DFT results

formula	space group	system	functional	remark	result
monoclinic HfO2	No. 14	Ta interstitial, charge state -2, total spin 1/2, approximate point group C1	DD-PBE0 on HSE06 geometries	this charge is never the stable one	total spin-up minus spin-down population of the Hf atoms 0.20 electrons; total spin-up minus spin-down population of the O atoms 0.31 electrons; total spin-up minus spin-down population of the Ta atoms 0.49 electrons
an O vacancy in amorphous InGaZnO4 of low density (5.24 g/cm³)	-	168-atom sample no. 8	DD-PBE0 + transition-state theory with r2SCAN prefactors	a learned potential made the glass; not checked against measurements	diffusion activation energy of the defect (charge state +2, 100–400 °C) 1.72 eV; common logarithm of the pre-exponential diffusion constant D₀ in cm² s⁻¹, charge state +2, 100 to 400 °C -1.1